Simulation summary

Q: What does hybrid DFT (HSE06) give for ilmenite-type ZnTiO3 (space group R-3)?
A: The theoretical minimum direct band gap is 4.88 eV, the theoretical density is 5.19 g/cm^3 and the E_hull (compound itself excluded from the hull) is 25 meV per atom.
Measurements on it find a band gap of 3.1 eV and a density of 5.16 g/cm³.

Task: estimate the DD-RSH-CAM result for Mg18Ti6O23 (space group Pmmm).
Answer: theoretical band gap 1.7 eV

Task: estimate the DFT (r2SCAN) result for CuNi2Se6 (space group Pbca, no. 61).
Answer: ΔH_f -0.3 eV/atom

Q: What does hybrid DFT (HSE06) give for HSQ (H2Si2O3) (space group R-3m, no. 166)?
A: The theoretical band gap is 8.1 eV.

Q: What does DFT (r2SCAN) give for CaSc2SiS2 (space group Cmcm, no. 63)?
A: The magnetization M is 0.0 μ_B/atom.

Task: estimate the r2SCAN+U result for CaMnTeO6 (space group P312, no. 149).
Answer: magnetization M 0.0 μ_B/atom

Task: estimate the DFT (r2SCAN) result for Zn2SeS (space group I-42d).
Answer: average volume per atom 21 Å³ per atom

Task: estimate the Slack's formula on r2SCAN's elastic constants result for Sc2Zr2GeS8 (space group C2/m).
Answer: lattice thermal conductivity at 300 K from the Slack model 5.8 W/mK